{"formula": "Sb2Te3", "case": "Sb knock-on, tetradymite structure, bonded to 6 Te, 140-atom cell at 0 K, at r2SCAN+rVV10's lattice, kicked along [-0.49 -0.51 1 -0.26], 24° from pointing at a bonded neighbour, on a line that passes 1.3 Å from the Te atom 2.9 Å ahead", "xc": "r2SCAN molecular dynamics", "remark": "not checked against measurements; from the kinematics of one head-on collision with a free atom", "minimum Xe ion energy to give the threshold recoil (for any lasting damage) [eV]": 12.5, "minimum electron energy to give the threshold recoil (for any lasting damage) [keV]": 474}
{"formula": "WSe2", "case": "recoiling Se atom, 2H polytype, bonded to 3 W, 150-atom cell at 0 K, at r2SCAN+rVV10's lattice, kicked along [-0.11 -0.89 1 -0.55], 104° from pointing at a bonded neighbour, on a line that passes 1.2 Å from the Se atom 4.9 Å ahead", "xc": "r2SCAN molecular dynamics", "remark": "not checked against measurements; may be off, as a trajectory didn't conserve energy well; from the kinematics of one head-on collision with a free atom", "minimum Xe ion energy to give the threshold recoil (for any lasting damage) [eV]": 12.2, "minimum electron energy to give the threshold recoil (for any lasting damage) [keV]": 314}
{"formula": "BN", "case": "B knock-on, hexagonal BN structure, bonded to 3 N, 192-atom cell at 0 K, at r2SCAN+rVV10's lattice, kicked along [-0.46 -0.54 1 -0.4], 46° from pointing at a bonded neighbour, on a line that passes 1.0 Å from the N atom 1.0 Å ahead", "xc": "r2SCAN molecular dynamics", "remark": "not checked against measurements; from the kinematics of one head-on collision with a free atom", "minimum Xe ion energy to give the threshold recoil (for any lasting damage) [eV]": 84.3, "minimum electron energy to give the threshold recoil (for any lasting damage) [keV]": 106}
{"formula": "ZnGaInO4", "case": "O knock-on, layered, Ga/Zn-ordered structure, axes b < a < c, bonded to 1 Ga and 3 In, 182-atom cell at 0 K, kicked along [-0.05 1 0.05], 39° from pointing at a bonded neighbour, on a line that passes 0.5 Å from the O atom 3.3 Å ahead", "xc": "r2SCAN molecular dynamics", "remark": "this method missed its lab check in oxides; may be off, as a trajectory didn't conserve energy well; may depend on the k-points and the cell's size; from the kinematics of one head-on collision with a free atom", "minimum Xe ion energy to give the threshold recoil (for any lasting damage) [eV]": 38.7, "minimum electron energy to give the threshold recoil (for any lasting damage) [keV]": 99.7}